Compound	Symmetry	Case	Theory	Remark	Result
SiH2Cl adsorbed at 13.4 Si nm⁻² precoverage on the Ni-terminated δ-Ni2Si(100) surface (axes b<a<c)	-	1.05 nm² surface supercell	r2SCAN+rVV10//rev-vdW-DF2	the same calculation in rev-vdW-DF2 missed its lab check on clean surfaces; the surface itself rearranges	formation energy E_f with respect to gaseous SiH4, HCl and H2 -2.06 eV; ΔΔE_ads vs. clean surface (positive = weaker binding) 1.00 eV
bare Cu(100)	-	surface Cu atom (bonded to 12 Cu, and to N of the adsorbate; 1.7 Å below the adsorbate-free surface's top heavy atom) beside adsorbed atomic N, coverage 0.99 per nm²	RPBE ΔSCF on r2SCAN+rVV10 geometries	-	Cu 2p3/2 core-level binding energy relative to E_F (calibrated against one experimental peak) 932.70 eV; E_B(Cu 2p3/2) − E_B(substrate Cu 2p3/2) -0.11 eV
Sn at the Σ17 (530)[001] symmetric tilt grain boundary in bcc Mo	-	1.15 solute atoms per nm²	DFT (r2SCAN)	this method missed its lab check	lowest segregation energy E_seg,min with respect to the most stable solute site in bulk Mo (negative if bound) -0.76 eV
zinc-blende Si0.5Ge0.5	F-43m	P-for-Ge substitution adjacent to a F interstitial defect, ordered alloy phase, net charge 0, trigonal (C3v) defect symmetry	DFT (r2SCAN)	-	d(F–Si) at the defect (64-atom host supercell, 1 k-point) 1.763 Å; mean bond length d_P–Si from the defect P to its 3 nearest Si atoms (64-atom host supercell, 1×1×1 k-mesh) 2.342 Å; net μ_spin 0 μ_B